C4H5N3O5 (space group P-1) | vdW-DF-C09 (remark: doubtful: it includes the strain energy of another functional's geometry) | enthalpy of formation: -0.59 eV/atom